| formula | symmetry | method | result |
|---|---|---|---|
| Co2V2O7 | P21/c | r2SCAN+U | mean free path at which the normalized cumulative κph reaches 0.5 at room temperature in r²SCAN+U BTE calculations 53.5 nm; Γ_4ph/Γ_total of heat-carrying phonons at room temperature (r2SCAN+U, BTE) 4.3 % |
| monoclinic Ba3SrY8Cu4O20 | No. 6 | r2SCAN+U | mean free path at which the normalized cumulative κph reaches 0.5 at room temperature in r²SCAN+U BTE calculations 3.9 nm; Γ_4ph/Γ_total of heat-carrying phonons at room temperature (r2SCAN+U, BTE) 20.8 % |
| Ca2TaMoO6 | P21/m | r2SCAN+U | mean free path at which the normalized cumulative κph reaches 0.5 at room temperature in r²SCAN+U BTE calculations 28.5 nm; Γ_4ph/Γ_total of heat-carrying phonons at room temperature (r2SCAN+U, BTE) 8.3 % |
| Mg2MoO4 | P4122 | r2SCAN+U | mean free path at which the normalized cumulative κph reaches 0.5 at room temperature in r²SCAN+U BTE calculations 96.0 nm; Γ_4ph/Γ_total of heat-carrying phonons at room temperature (r2SCAN+U, BTE) 3.0 %; enhancement of lattice thermal conductivity by isotopic purification at room temperature (r2SCAN+U) 3.4 % |
| triclinic CuMn2(PO4)2 | No. 2 | r2SCAN+U | mean free path at which the normalized cumulative κph reaches 0.5 at room temperature in r²SCAN+U BTE calculations 39.4 nm; Γ_4ph/Γ_total of heat-carrying phonons at room temperature (r2SCAN+U, BTE) 7.9 % |
| orthorhombic BaGd2NiO5 (barium gadolinium nickel oxide) | No. 71 | r2SCAN+U | mean free path at which the normalized cumulative κph reaches 0.5 at room temperature in r²SCAN+U BTE calculations 8.3 nm; Γ_4ph/Γ_total of heat-carrying phonons at room temperature (r2SCAN+U, BTE) 14.0 %; r2SCAN+U lattice thermal conductivity at room temperature for a grain size of 50 nm, normalized to the bulk value 76 % |
| popovite (Cu5O2(AsO4)2) | - | r2SCAN+U | mean free path at which the normalized cumulative κph reaches 0.5 at room temperature in r²SCAN+U BTE calculations 23.5 nm; Γ_4ph/Γ_total of heat-carrying phonons at room temperature (r2SCAN+U, BTE) 23.0 % |
| delafossite silver iron oxide | No. 166 | r2SCAN+U | mean free path at which the normalized cumulative κph reaches 0.5 at room temperature in r²SCAN+U BTE calculations 49.1 nm; Γ_4ph/Γ_total of heat-carrying phonons at room temperature (r2SCAN+U, BTE) 17.1 % |
| monoclinic Bi3FeO7 (bismuth iron oxide) | No. 4 | r2SCAN+U | mean free path at which the normalized cumulative κph reaches 0.5 at room temperature in r²SCAN+U BTE calculations 29.3 nm; Γ_4ph/Γ_total of heat-carrying phonons at room temperature (r2SCAN+U, BTE) 7.7 % |
| orthorhombic nickel sulphate (NiSO4) | No. 63 | r2SCAN+U | mean free path at which the normalized cumulative κph reaches 0.5 at room temperature in r²SCAN+U BTE calculations 26.9 nm; Γ_4ph/Γ_total of heat-carrying phonons at room temperature (r2SCAN+U, BTE) 7.4 % |
| monoclinic KMn3O6 (potassium manganese oxide) | No. 15 | r2SCAN+U | mean free path at which the normalized cumulative κph reaches 0.5 at room temperature in r²SCAN+U BTE calculations 12.9 nm; Γ_4ph/Γ_total of heat-carrying phonons at room temperature (r2SCAN+U, BTE) 11.5 % |
| tetragonal manganese(IV) oxide (MnO2) | No. 87 | r2SCAN+U | mean free path at which the normalized cumulative κph reaches 0.5 at room temperature in r²SCAN+U BTE calculations 139.4 nm; Γ_4ph/Γ_total of heat-carrying phonons at room temperature (r2SCAN+U, BTE) 3.3 % |
| monoclinic Ga4V2O9 (gallium vanadium oxide) | No. 15 | r2SCAN+U | mean free path at which the normalized cumulative κph reaches 0.5 at room temperature in r²SCAN+U BTE calculations 48.6 nm; Γ_4ph/Γ_total of heat-carrying phonons at room temperature (r2SCAN+U, BTE) 5.9 % |
| stoiberite (Cu5V2O10) | - | r2SCAN+U | mean free path at which the normalized cumulative κph reaches 0.5 at room temperature in r²SCAN+U BTE calculations 6.8 nm; Γ_4ph/Γ_total of heat-carrying phonons at room temperature (r2SCAN+U, BTE) 21.2 % |
| monoclinic NpTi2O6 (neptunium titanium oxide) | No. 12 | r2SCAN+U | mean free path at which the normalized cumulative κph reaches 0.5 at room temperature in r²SCAN+U BTE calculations 57.1 nm; Γ_4ph/Γ_total of heat-carrying phonons at room temperature (r2SCAN+U, BTE) 9.7 %; enhancement of lattice thermal conductivity by isotopic purification at room temperature (r2SCAN+U) 0.16 % |
| orthorhombic GdMnGe2O7 | No. 67 | r2SCAN+U | mean free path at which the normalized cumulative κph reaches 0.5 at room temperature in r²SCAN+U BTE calculations 50.0 nm; Γ_4ph/Γ_total of heat-carrying phonons at room temperature (r2SCAN+U, BTE) 5.3 % |
| triclinic Tl2Cu3(SeO3)6 | No. 2 | r2SCAN+U | mean free path at which the normalized cumulative κph reaches 0.5 at room temperature in r²SCAN+U BTE calculations 18.6 nm; Γ_4ph/Γ_total of heat-carrying phonons at room temperature (r2SCAN+U, BTE) 13.2 % |
| triclinic LiV4O10 (lithium vanadium oxide) | No. 1 | r2SCAN+U | mean free path at which the normalized cumulative κph reaches 0.5 at room temperature in r²SCAN+U BTE calculations 8.1 nm; Γ_4ph/Γ_total of heat-carrying phonons at room temperature (r2SCAN+U, BTE) 17.6 %; r2SCAN+U lattice thermal conductivity at room temperature for a grain size of 50 nm, normalized to the bulk value 83.8 % |
| monoclinic vanadium(IV) oxide | No. 14 | r2SCAN+U | mean free path at which the normalized cumulative κph reaches 0.5 at room temperature in r²SCAN+U BTE calculations 4.5 nm; Γ_4ph/Γ_total of heat-carrying phonons at room temperature (r2SCAN+U, BTE) 11.0 % |
| triclinic SrV2(PO4)2F2 | No. 1 | r2SCAN+U | mean free path at which the normalized cumulative κph reaches 0.5 at room temperature in r²SCAN+U BTE calculations 21.9 nm; Γ_4ph/Γ_total of heat-carrying phonons at room temperature (r2SCAN+U, BTE) 7.4 % |
| orthorhombic nickel(II) tellurite (NiTeO3) | No. 62 | r2SCAN+U | mean free path at which the normalized cumulative κph reaches 0.5 at room temperature in r²SCAN+U BTE calculations 28.2 nm; Γ_4ph/Γ_total of heat-carrying phonons at room temperature (r2SCAN+U, BTE) 4.4 % |
| rocksalt manganese monoxide | - | r2SCAN+U | mean free path at which the normalized cumulative κph reaches 0.5 at room temperature in r²SCAN+U BTE calculations 59.6 nm; Γ_4ph/Γ_total of heat-carrying phonons at room temperature (r2SCAN+U, BTE) 18.5 % |
| Cu6TiO8 | I422 | r2SCAN+U | mean free path at which the normalized cumulative κph reaches 0.5 at room temperature in r²SCAN+U BTE calculations 40.4 nm; Γ_4ph/Γ_total of heat-carrying phonons at room temperature (r2SCAN+U, BTE) 5.1 % |
| Cu2CoB2O6 | P21/c | r2SCAN+U | mean free path at which the normalized cumulative κph reaches 0.5 at room temperature in r²SCAN+U BTE calculations 22.3 nm; Γ_4ph/Γ_total of heat-carrying phonons at room temperature (r2SCAN+U, BTE) 14.5 % |
| triclinic SrZnCr(PO4)2 | No. 2 | r2SCAN+U | mean free path at which the normalized cumulative κph reaches 0.5 at room temperature in r²SCAN+U BTE calculations 15.8 nm; Γ_4ph/Γ_total of heat-carrying phonons at room temperature (r2SCAN+U, BTE) 14.7 % |
| tetragonal Mg30CdCoO32 (magnesium cadmium cobalt oxide) | No. 123 | r2SCAN+U | mean free path at which the normalized cumulative κph reaches 0.5 at room temperature in r²SCAN+U BTE calculations 275.1 nm; Γ_4ph/Γ_total of heat-carrying phonons at room temperature (r2SCAN+U, BTE) 3.0 %; enhancement of lattice thermal conductivity by isotopic purification at room temperature (r2SCAN+U) 3.8 % |
| triclinic Cu7V6O19 (copper vanadium oxide) | No. 2 | r2SCAN+U | mean free path at which the normalized cumulative κph reaches 0.5 at room temperature in r²SCAN+U BTE calculations 31.0 nm; Γ_4ph/Γ_total of heat-carrying phonons at room temperature (r2SCAN+U, BTE) 12.9 %; enhancement of lattice thermal conductivity by isotopic purification at room temperature (r2SCAN+U) 0.13 % |
| rhombohedral AlCrO3 (aluminum chromium oxide) | No. 148 | r2SCAN+U | mean free path at which the normalized cumulative κph reaches 0.5 at room temperature in r²SCAN+U BTE calculations 75.7 nm; Γ_4ph/Γ_total of heat-carrying phonons at room temperature (r2SCAN+U, BTE) 2.0 % |
| triclinic Na2Mn3O7 (sodium manganese oxide) | No. 2 | r2SCAN+U | mean free path at which the normalized cumulative κph reaches 0.5 at room temperature in r²SCAN+U BTE calculations 52.0 nm; Γ_4ph/Γ_total of heat-carrying phonons at room temperature (r2SCAN+U, BTE) 7.7 %; r2SCAN+U lattice thermal conductivity at room temperature for a grain size of 50 nm, normalized to the bulk value 51 % |
| monoclinic RaCuZnF7 (radium copper zinc fluoride) | No. 14 | r2SCAN+U | mean free path at which the normalized cumulative κph reaches 0.5 at room temperature in r²SCAN+U BTE calculations 36.4 nm; Γ_4ph/Γ_total of heat-carrying phonons at room temperature (r2SCAN+U, BTE) 6.3 % |
| orthorhombic ZnFeF4 (zinc iron fluoride) | No. 65 | r2SCAN+U | mean free path at which the normalized cumulative κph reaches 0.5 at room temperature in r²SCAN+U BTE calculations 13.9 nm; Γ_4ph/Γ_total of heat-carrying phonons at room temperature (r2SCAN+U, BTE) 13.9 % |
| rhombohedral BaNi2(AsO4)2 | No. 148 | r2SCAN+U | mean free path at which the normalized cumulative κph reaches 0.5 at room temperature in r²SCAN+U BTE calculations 16.9 nm; Γ_4ph/Γ_total of heat-carrying phonons at room temperature (r2SCAN+U, BTE) 9.4 % |